First-principles data

Compound & Case & Functional & Remark & Shortest N–Ta distance between the molecule and the surface (N in the molecule, Ta in the surface) [Å] & Shortest Mo–N distance between the molecule and the surface (Mo in the molecule, N in the surface) [Å] & Largest Mo-N bond stretch on adsorption [%] & Total Bader charge of the adsorbed molecule [e] \\
\hline
clean c-TaN(100), distorted & bis(tert-butylimido)bis(dimethylamido)molybdenum adsorbed, in-plane cell area 1.54 nm² & r2SCAN+rVV10 & a structure isn't fully relaxed; the adsorbed molecule has a nearly broken bond; the ideal slab's distortion is peculiar to this cell & 1.90 & 2.12 & 25 & -1.76 \\